Computed values

formula; symmetry; system; expt.; functional; remark; result
perovskite CaTiO3 with 6 Sn for Ti in 8 formula units; -; one quasi-random cell, stress-free, space group P21, pseudocubic axes a ≤ b ≤ c; -; DFT (LDA); not checked against measurements; "cell parameter a 3.870 Å; cell length b 3.881 Å; cell parameter along the c axis 3.883 Å; cell volume divided by the number of formula units 58.28 Å³; mean angle subtended at a shared anion by adjacent octahedral cations 146.6 deg; maximum absolute deviation of the lattice angles α, β, γ from 90° 1.9 deg"
Gd-doped rocksalt AlN with 25% of the cation sites substituted; -; fully relaxed Al36Gd12N48 supercell, one special quasi-random structure; -; DFT (LDA); not checked against measurements; unit-cell parameter a 4.328 Å
layered hexagonal (held flat) AlN with Gd on 33.3% of the cation sites; -; clamped to the wurtzite phase's (0001) plane at -2% biaxial strain, one quasi-random Al32Gd16N48 cell; -; DFT-PBEsol; not checked against measurements; "unit-cell parameter a 3.287 Å; unit-cell edge c 5.313 Å"
superlattice of alternating rutile TiO2 and ZrO2 layers in the (100) orientation; -; space group P2, 5 then 1 cation planes repeated, stress-free, crystal axes of the rutile prototype; -; DFT-PBEsol; "not checked against measurements; the rutile cell can't hold a distortion that may lower it"; "cell parameter a 4.639 Å; cell length b 4.629 Å; cell parameter along the c axis 3.010 Å; cell volume divided by the number of formula units 32.31 Å³; maximum absolute deviation of the lattice angles α, β, γ from 90° 0.2 deg"
Pt3Ge; I4/mcm; -; -; DFT-r2SCAN; the lattice has imaginary phonons at 295 K in one or more functionals; "a-axis lattice constant 5.532 Å; unit-cell edge length c 7.985 Å"
perovskite SrTiO3 with 4 Ba for Sr in 8 formula units; -; one quasi-random cell, (001) film at -3% biaxial strain, space group P42mc, pseudocubic axes a ≤ b; -; DFT-PBEsol; "not checked against measurements; for one orientation of the dopants"; "cell parameter a 3.823 Å; cell length b 3.823 Å; cell parameter along the c axis 4.159 Å; cell volume divided by the number of formula units 60.78 Å³; mean angle subtended at a shared anion by adjacent octahedral cations 168.8 deg"
Lu-doped rocksalt GaN with 41.7% of the cation sites substituted; -; fully relaxed Ga28Lu20N48 supercell, one special quasi-random structure; -; r²SCAN+rVV10; not checked against measurements; unit-cell parameter a 4.501 Å
Ge-doped wurtzite GaN with Ge on 12.5% of cation sites and charge-compensating vacancies on 4.17% of cation sites; -; fully relaxed Ga40Ge6N48 supercell, one special quasi-random structure; -; DFT (LDA); not checked against measurements; "unit-cell parameter a 3.150 Å; unit-cell edge c 5.127 Å"
zinc blende AlN with Be on 12.5% of the cation sites and Si on 12.5% of the cation sites; -; stress-free, one quasi-random Al36Be6Si6N48 cell; -; DFT-r2SCAN; not checked against measurements; unit-cell parameter a 4.300 Å
wurtzite AlN with Ca on 12.5% of the cation sites and Zr on 12.5% of the cation sites; -; stress-free, one quasi-random Al36Ca6Zr6N48 cell; -; DFT-r2SCAN; not checked against measurements; "unit-cell parameter a 3.267 Å; unit-cell edge c 5.090 Å"
delafossite palladium cobaltate; -; -; -; DFT-PBEsol; -; "unit-cell parameter a referred to hexagonal axes 2.814 Å; c (hexagonal axes) 17.622 Å"
wurtzite Al0.67Sc0.33N with Ga on 8.33% of the cation sites; -; (0001) film at -2% biaxial strain, one quasi-random Al28Sc16Ga4N48 cell; -; DFT-r2SCAN; not checked against measurements; "unit-cell parameter a 3.203 Å; unit-cell edge c 5.151 Å"
Hf0.5Zr0.5O2:Cd (Pca2₁, 9.38% cation-site substitution, 4.69% of O sites vacant for charge balance); -; fully relaxed Zr15Hf14Cd3O61 supercell, one special quasi-random structure; -; DFT-HSE06; "not checked against measurements; the polar phase is strongly distorted; a more distorted form of the stress-free polar phase is lower"; "unit-cell parameter a 5.232 Å; b-axis length 5.091 Å; unit-cell edge c 5.112 Å"
Y–Gd co-doped polar o-phase ZrO2 (Pca2_1) with Y on 6.25% and Gd on 6.25% of cation sites, compensated by vacancies on 3.12% of O sites; -; fully relaxed Zr28Y2Gd2O62 supercell, one special quasi-random structure; -; DFT-HSE06; "not checked against measurements; a more distorted form of the stress-free polar phase is lower"; "unit-cell parameter a 5.288 Å; b-axis length 5.103 Å; unit-cell edge c 5.157 Å"
zb-GaN:Li,Nb with Li on 12.5% and Nb on 12.5% of cation sites; -; fully relaxed Ga36Li6Nb6N48 supercell, one special quasi-random structure; -; DFT-PBEsol; not checked against measurements; unit-cell parameter a 4.545 Å
polar orthorhombic (Pca21) ZrO2 with Ta on 12.5% of the cation sites and N on 6.25% of the anion sites; -; stress-free, one quasi-random Zr28Ta4O60N4 cell; -; DFT-PBEsol; not checked against measurements; "unit-cell parameter a 5.243 Å; b-axis length 5.028 Å; unit-cell edge c 5.060 Å"
16.7 cation% Sc-doped layered hexagonal GaN (buckling suppressed, dopants filling complete columns parallel to c); -; unstrained Ga40Sc8N48 supercell; -; DFT-r2SCAN; -; "unit-cell parameter a 3.382 Å; unit-cell edge c 4.623 Å"
polar orthorhombic (Pca21) HfO2 with Nd on 6.25% of the cation sites and compensating vacancies on 1.56% of the O sites; -; (111) film at 0% biaxial strain, one quasi-random Hf30Nd2O63 cell; -; DFT (LDA); not checked against measurements; "unit-cell parameter a 5.201 Å; b-axis length 5.002 Å; unit-cell edge c 5.041 Å"
(K, Ta) co-doped Ruddlesden-Popper Sr3Ti2O7 (2 K on Sr sites and 2 Ta on Ti sites per 2 formula units); -; lowest arrangement found, stress-free, space group C2, the ideal Ruddlesden-Popper cell's axes a ≤ b; -; r²SCAN+rVV10; not checked against measurements; "cell parameter a 3.913 Å; cell length b 3.914 Å; cell parameter along the c axis 20.973 Å; cell volume divided by the number of formula units 160.59 Å³; mean angle subtended at a shared anion by adjacent octahedral cations 166.9 deg"
rs-AlN with 16.7 cation% Mg and 8.33 cation% Ta; -; fully relaxed Al36Mg8Ta4N48 supercell, one special quasi-random structure; -; DFT-PBEsol; not checked against measurements; unit-cell parameter a 4.136 Å
AlN in the sodium chloride structure with Zn occupying 12.5% of the cation positions and 4.17% of the N positions left vacant to balance the charge; -; fully relaxed Al42Zn6N46 supercell, one special quasi-random structure; -; DFT-PBEsol; not checked against measurements; unit-cell parameter a 4.085 Å
zirconium diboride; P6/mmm; AlB2-type; a = 3.169, c = 3.531 Å (C32 (AlB2 type)); DFT-PBEsol; -; "a-axis lattice constant 3.156 Å; unit-cell edge length c 3.508 Å"
polar o-phase of HfO2 (space group Pca2_1) doped with Mo at 6.25% of cation sites and charge-balanced by vacancies on 3.12% of cation sites; -; fully relaxed Hf29Mo2O64 supercell, one special quasi-random structure; -; DFT-r2SCAN; not checked against measurements; "unit-cell parameter a 5.260 Å; b-axis length 5.012 Å; unit-cell edge c 5.051 Å"
a (110) superlattice of rutile TiO2 and HfO2; -; 2 and 2 cation planes in turn, stress-free, space group P-1, the ideal rutile cell's axes a ≤ b; -; DFT (LDA); not checked against measurements; "cell parameter a 4.693 Å; cell length b 4.700 Å; cell parameter along the c axis 3.084 Å; cell volume divided by the number of formula units 34.01 Å³; maximum absolute deviation of the lattice angles α, β, γ from 90° 1.4 deg"
wurtzite AlN with Sc on 50% of the cation sites; -; stress-free, one quasi-random Al24Sc24N48 cell; -; DFT-r2SCAN; -; "unit-cell parameter a 3.377 Å; unit-cell edge c 4.881 Å"
cerium-doped ZrO2 in the polar Pca2_1 phase, Ce on 18.8% of cation sites; -; fully relaxed Zr26Ce6O64 supercell, one special quasi-random structure; -; DFT (LDA); -; "unit-cell parameter a 5.248 Å; b-axis length 5.102 Å; unit-cell edge c 5.119 Å"
shandite-type Rh3Tl2S2; -; -; -; DFT-r2SCAN; -; "unit-cell parameter a referred to hexagonal axes 5.690 Å; c (hexagonal axes) 14.084 Å"
Y–Sc co-doped polar o-phase ZrO2 (Pca2_1) with Y on 6.25% and Sc on 6.25% of cation sites, compensated by vacancies on 3.12% of O sites; -; fully relaxed Zr28Y2Sc2O62 supercell, one special quasi-random structure; -; DFT (LDA); "not checked against measurements; a more distorted form of the stress-free polar phase is lower"; "unit-cell parameter a 5.198 Å; b-axis length 5.031 Å; unit-cell edge c 5.070 Å"
wurtzite AlN alloyed with Mg and Si at 16.7% and 16.7% of the cation sites, respectively; -; (0001) thin film under -2% biaxial strain, one quasirandom Al32Mg8Si8N48 supercell; -; DFT (LDA); not checked against measurements; "unit-cell parameter a 3.038 Å; unit-cell edge c 5.015 Å"
zinc-blende-type Zn0.67Mg0.33O alloyed with Y, with cation-site fractions of 4.17% Y and 2.08% compensating vacancies; -; fully relaxed Zn29Mg16Y2O48 supercell, one special quasi-random structure; -; DFT (LDA); not checked against measurements; unit-cell parameter a 4.516 Å
polar orthorhombic (Pca21) Hf0.5Zr0.5O2 with Ca on 3.12% of the cation sites and compensating vacancies on 1.56% of the O sites; -; (001) film at +2% biaxial strain, one quasi-random Zr16Hf15CaO63 cell; -; DFT-r2SCAN; not checked against measurements; "unit-cell parameter a 5.374 Å; b-axis length 5.157 Å; unit-cell edge c 5.042 Å"
wz-AlN with a cation-site La concentration of 33.3%; -; (0001) thin film under -2% biaxial strain, one quasirandom Al32La16N48 supercell; -; DFT (LDA); not checked against measurements; "unit-cell parameter a 3.280 Å; unit-cell edge c 5.443 Å"